First-principles data

When rhombohedral InGaAs2 in R-3m is calculated with GGA-PBEsol, the frequency of the lowest Γ-point optical mode (negative values denote imaginary frequencies) is 79.53 1/cm.

We ran SevenNet-0 (machine-learned potential) on trigonal NiAuIn in P3m1 and found that its frequency of the lowest Γ-point optical mode (negative values denote imaginary frequencies) is 42.60 1/cm.

When trigonal niobium disulphide (NbS2) in P-3m1 is calculated with rev-vdW-DF2, the frequency of the lowest Γ-point optical mode (negative values denote imaginary frequencies) is 223.1 1/cm.

When ZrTiO4 in I-4m2 (-3% uniaxial strain along [001]) is calculated with GGA-PBE, the frequency of the lowest Γ-point optical mode (negative values denote imaginary frequencies) is -190.6 1/cm.

When monoclinic ZrSi4CGe4 in Cm is calculated with PET-MAD-S 1.6 (machine-learned potential), the frequency of the lowest Γ-point optical mode (negative values denote imaginary frequencies) is 39.32 1/cm.

We ran rev-vdW-DF2 on h-boron nitride in P63/mmc and found that its frequency of the lowest Γ-point optical mode (negative values denote imaginary frequencies) is 36.08 1/cm.

When tetragonal LaYAl2O6 in P4/mmm is calculated with r²SCAN, the frequency of the lowest Γ-point optical mode (negative values denote imaginary frequencies) is -149.5 1/cm.

When GeSi3 in P21/m is calculated with PET-OMat-S (machine-learned potential), the frequency of the lowest Γ-point optical mode (negative values denote imaginary frequencies) is 72.39 1/cm.

When beta-tin(IV) nitride is calculated with DFT-LDA, the frequency of the lowest Γ-point optical mode (negative values denote imaginary frequencies) is 54.40 1/cm.

When Ga2AlN2Sb in P3m1 is calculated with PET-MAD-S 1.6 (machine-learned potential), the frequency of the lowest Γ-point optical mode (negative values denote imaginary frequencies) is 48.82 1/cm.

When orthorhombic Ga3As2Sb in Imm2 (biaxial ε_∥ = -2%, (100) plane) is calculated with GGA-PBEsol, the frequency of the lowest Γ-point optical mode (negative values denote imaginary frequencies) is 56.75 1/cm.

When trigonal Pt3Bi2 in P-3m1 is calculated with GGA-PBEsol, the frequency of the lowest Γ-point optical mode (negative values denote imaginary frequencies) is 58.82 1/cm.

We ran r2SCAN+rVV10 on 1T-tin(IV) selenide (-2.25% strain applied along the [0001] axis) and found that its frequency of the lowest Γ-point optical mode (negative values denote imaginary frequencies) is 126.0 1/cm.

When trigonal Cd3Se2Te in P3m1 (biaxial ε_∥ = +3%, (0001) plane) is calculated with MACE-MPA-0+D3(BJ) (machine-learned potential), the frequency of the lowest Γ-point optical mode (negative values denote imaginary frequencies) is 25.21 1/cm.

We ran GGA-PBE on In4AsSb3 in P-4m2 and found that its frequency of the lowest Γ-point optical mode (negative values denote imaginary frequencies) is 37.68 1/cm.

When unstrained AlAs (zincblende, F-43m) is measured, the electronic permittivity is 8.48. When wurtzite aluminum arsenide in P63mc (biaxial ε_∥ = +2.4%, (10-10) plane) is calculated with GGA-PBEsol, the frequency of the lowest Γ-point optical mode (negative values denote imaginary frequencies) is 70.63 1/cm and the ε_∞ (isotropic average) is 9.839.

When monoclinic PdPtNi2 in P2/m is calculated with EAM (force field), the frequency of the lowest Γ-point optical mode (negative values denote imaginary frequencies) is 72.73 1/cm.

When NaAlSi2N4 in I-4 is calculated with PET-OMAD-S+D3(BJ) (machine-learned potential), the frequency of the lowest Γ-point optical mode (negative values denote imaginary frequencies) is 244.6 1/cm.

When rhombohedral NaLiZrMoO6 in R3 is calculated with GGA-PBEsol, the frequency of the lowest Γ-point optical mode (negative values denote imaginary frequencies) is 117.6 1/cm and the ε_∞ (isotropic average) is 5.573.

When orthorhombic NbMo in Cmm2 is calculated with PET-OMat-S (machine-learned potential), the frequency of the lowest Γ-point optical mode (negative values denote imaginary frequencies) is 60.63 1/cm.

We ran MACE-MPA-0 (machine-learned potential) on wurtzite magnesia in P63mc and found that its frequency of the lowest Γ-point optical mode (negative values denote imaginary frequencies) is 179.7 1/cm.

We ran SevenNet-l3i5 (machine-learned potential) on orthorhombic tin(II) sulfide (SnS) in Pnma (+1% strain applied along the [001] axis) and found that its frequency of the lowest Γ-point optical mode (negative values denote imaginary frequencies) is 25.51 1/cm.

We ran rev-vdW-DF2 on brucite MgH2O2 in P-3m1 (+6.75% shear strain between [0001] and [1-100]) (remark: doubtful) and found that its frequency of the lowest Γ-point optical mode (negative values denote imaginary frequencies) is 224.6 1/cm.

When orthorhombic NiAl5 in Amm2 is calculated with MACE-MPA-0 (machine-learned potential), the frequency of the lowest Γ-point optical mode (negative values denote imaginary frequencies) is 57.61 1/cm.